Calculated properties

Within r2SCAN, the recoil ejection of IrO from the surface of Ir(111), with a quarter layer of O in fcc hollows (2×2) (kick along the outward normal to the group IrO as a whole with ligands that it shared with its neighbours, which has 9 Ir-Ir and 2 O-Ir bonds to the surface and whose Ir lies 1.22 Å below the highest atom, 1.02 nm² cell at 0 K) is found to have an average Ir-Ir bond length to the surface before the kick of 2.72 Å, an average O-Ir bond length to the surface before the kick of 2.04 Å, an intra-group Ir-O bond length in the unkicked structure of 2.04 Å, a sum of Bader charges over the group's atoms prior to recoil of -0.57 e, a Bader charge on the kicked Ir atom before the kick of 0.21 e and a mean Bader charge on the bonded Ir neighbors before the kick of 0.09 e.